Calculated properties

Formula; Symmetry; System; Theory; Result
WHg₂TlF₆(010) surface; Immm, orthorhombic; 7.8 Å slab; rev-vdW-DF2; electronic DOS in a window of about ±0.2 eV centered on the Fermi energy 1.525 states/eV per atom
YZrAs; P4/nmm; -; HSE06; electronic DOS in a window of about ±0.2 eV centered on the Fermi energy 0.695 states/eV per atom
Sn₂SiGe₂; C2/m, monoclinic; -; OFR2; electronic DOS in a window of about ±0.2 eV centered on the Fermi energy 0.501 states/eV per atom
CaNiRuGe2; I-4m2; -; vdW-DF3-opt2; electronic DOS in a window of about ±0.2 eV centered on the Fermi energy 0.380 states/eV per atom
YScPd2; Fm-3m; (110) surface, 4.8 Å film; vdW-DF3-opt1; electronic DOS in a window of about ±0.2 eV centered on the Fermi energy 0.812 states/eV per atom
Co2Pt3Cu; P4/mmm; (101) surface, 10.4 Å film; HSE06; "electronic DOS in a window of about ±0.2 eV centered on the Fermi energy 0.335 states/eV per atom; spin polarization near EF -19.04 %; highest spin moment of any atom 2.432 μB"
La₄PdNi(101) surface; P4/mcc, tetragonal; 7.1 Å slab; HSE03; electronic DOS in a window of about ±0.2 eV centered on the Fermi energy 0.841 states/eV per atom
Au₂SnBi(112̄0) surface; P6̄m2, hexagonal; 8.9 Å slab; HSE06; electronic DOS in a window of about ±0.2 eV centered on the Fermi energy 0.335 states/eV per atom
Ni3P; Cmcm; (001) surface, 16.4 Å film; HISS; electronic DOS in a window of about ±0.2 eV centered on the Fermi energy 0.323 states/eV per atom
La2PtPd; R-3m; (11-20) surface, 8.4 Å film; r2SCAN; electronic DOS in a window of about ±0.2 eV centered on the Fermi energy 0.715 states/eV per atom
SrMgAgSn₂(100) surface; I4̄m2, tetragonal; 13.8 Å slab; BEEF-vdW; electronic DOS in a window of about ±0.2 eV centered on the Fermi energy 0.274 states/eV per atom
LaNiO₃(010) surface; C2/c, monoclinic; 10.9 Å slab; PBEsol; "electronic DOS in a window of about ±0.2 eV centered on the Fermi energy 0.360 states/eV per atom; spin polarization near EF -18.66 %; highest spin moment of any atom 0.381 μB"
Ir(101̄1) surface; R3̄m, rhombohedral; 11.7 Å slab; WC; electronic DOS in a window of about ±0.2 eV centered on the Fermi energy 1.266 states/eV per atom
YNiAl4Ge2; R-3m; (11-20) surface, 10.2 Å film; PBEsol; electronic DOS in a window of about ±0.2 eV centered on the Fermi energy 0.331 states/eV per atom
CeTeCl; -; slab cut parallel to the (001) plane, approximately 8 Å thick, with O on the outermost Te sites; r2SCAN; "electronic DOS in a window of about ±0.2 eV centered on the Fermi energy 1.969 states/eV per atom; spin polarization near EF 100 %; highest spin moment of any atom 1.131 μB"
Sc₆RuGa₂(101̄0) surface; P6̄2m, hexagonal; 13.2 Å slab; r2SCAN; electronic DOS in a window of about ±0.2 eV centered on the Fermi energy 1.187 states/eV per atom